DFT results

Within vdW-DF-cx, SrCaNI (P-3m1) (-1.5% equibiaxial strain in (0001)) is found to have a cell volume per atom of 23.7 Å³/atom. Within r²SCAN+D3(BJ), ZrTiS4 (P-3m1) is found to have a cell length a of 3.548 angstrom, a c-axis length of 11.50 angstrom, a density of 3.542 g/cc, an average nearest-neighbor distance of 2.494 angstrom, a minimum first-shell distance around Ti of 2.451 angstrom and a largest Ti–ligand distance in the first coordination shell of 2.451 angstrom. Within PET-OMat-S (machine-learned potential), NaSbS2 (Pm) is found to have a bulk elastic modulus of 22 GPa. Within r²SCAN+D3(BJ), CsRbSn2O3 (R-3m) (-2.4% biaxial strain in the (10-10) plane, other dimensions held) is found to have a calculated direct gap Eg,dir of 1.193 eV. Na2AgScCl6 (R-3) was studied in DFT (LDA), where its heat of formation equals -1.86 eV per atom. CdZn2Se3 (P31m) was studied in DFT-PBEsol, where its min. optical phonon freq. at Γ (imag. as negative) equals 43.31 1/cm, its orientation-averaged phonon thermal conductivity at 300 K equals 5.826 W/m·K, its lattice contribution to the thermal conductivity normal to the c axis at 300 K equals 5.667 W/m·K, its κL along the c axis at 300 K equals 6.145 W/m·K and its directionally averaged lattice thermal conductivity at 300 K without isotope scattering equals 5.949 W/m·K. cubic Sr2Si (Fm-3m) (-0.8% biaxial strain in the (001) plane) was studied in GAM, where its calculated direct gap Eg,dir equals 0.259 eV. BiSbIn2O6 (R3) was studied in DFT-PBEsol, where its hole effective mass (harmonic mean over directions) equals 2.063 mₑ, its polycrystalline shear modulus in the Voigt-Reuss-Hill approximation equals 24.99 GPa, its VRH Young's modulus equals 66.67 GPa, its maximum zone-centre phonon frequency ω_max of the modelled cell equals 609.9 1/cm, its mixing energy relative to BiInO3 and SbInO3 in the R3c structure equals 9.258 meV atom⁻¹ and its νH equals 0.334. Within MACE-MPA-0 (machine-learned potential), NaZr2SbTe2 (R-3m) is found to have a bulk elastic modulus of 41 GPa. Within PET-OMat-S (machine-learned potential), MnAlSn (Pnma) (-1.6% biaxial strain in the (001) plane) is found to have a min. optical phonon freq. at Γ (imag. as negative) of 84.29 1/cm. stannite Cu2CdSiTe4 (I-42m) (+3% biaxial strain in the (110) plane) was studied in GW (G0W0@HSE06), where its calculated E_gap equals 0.84 eV. Mg3Ta2O8 (R-3m) was studied in DFT-r2SCAN, where its cell volume per atom equals 12.0 Å³/atom. Within DFT-HSE06, GeSSe (I212121) is found to have an average electron effective mass of 0.78 mₑ. Within WC, PdPtGe (F-43m) is found to have a calculated E_gap of 0.00 eV. Within DFT-HSE06, MnCuZn6 (P4/mmm) (-1% equibiaxial strain in (001)) (remark: without LO-TO splitting) is found to have a highest phonon wavenumber at q = 0 (without LO–TO splitting) of 210 1/cm. YAsTe (P4/nmm) was studied in AM05, where its density of electronic states g(E) within roughly 0.2 eV on either side of the Fermi level equals 0.352 states/eV per atom. LaTi2CoIr (Cmcm) was studied in PET-OMat-S (machine-learned potential), where its shear sound speed (polycrystalline) equals 1.721 km s⁻¹ and its Debye temperature from elastic wave velocities equals 217.1 K. Within MACE-MPA-0 (machine-learned potential), Ga3Al2P3Sb2 (Imm2) is found to have a heat of formation of -0.34 eV per atom. Cu2TeBr6 (R-3) (under uniaxial strain of +2.4% in the [1-100] direction, other dimensions fixed) was studied in rVV10, where its calculated E_gap equals 0.99 eV. Within HSE03, RhPtAl2 (P4/mmm) (remark: without LO-TO splitting) is found to have a highest phonon wavenumber at q = 0 (without LO–TO splitting) of 327 1/cm. Sc3ZnGa2 (P4/mmm) was studied in DFT-PBEsol, where its density of electronic states g(E) within roughly 0.2 eV on either side of the Fermi level equals 0.570 states/eV per atom, its polycrystalline shear modulus in the Voigt-Reuss-Hill approximation equals 46.31 GPa, its VRH Young's modulus equals 117.6 GPa, its C11 equals 114.2 GPa, its C12 equals 67.67 GPa and its C13 equals 73.37 GPa. Within DFT-PBEsol, Cd2Fe3Si (R-3m) is found to have a net spin moment of 0.97 Bohr magnetons per atom. YMgPt2Sb2 (P-4m2) was studied in DFT-PBEsol, where its bulk elastic modulus equals 105 GPa. Within DFT-PBEsol, Na2ScCl5 (P4/mmm) (remark: doubtful: the cell is unstable against strain in DFT) is found to have a C11 of 33.44 GPa, a C12 of 3.09 GPa, a C13 of 2.88 GPa, a C33 of 69.68 GPa and a C44 of -21.43 GPa.